DFT results

1. SrInAlTe2Se2 in Pnc2: DFT (r2SCAN) mean electronic relative permittivity 6.317, long-wavelength refractive index (mean over directions) 2.513
2. rhombohedral Ba-La-Co compound BaLa2Co in R3m, rhombohedral: hybrid DFT (HSE06) density of states within about 0.2 eV of the Fermi level 0.795 states/eV per atom, mean Fermi velocity 3.422 10⁵ m/s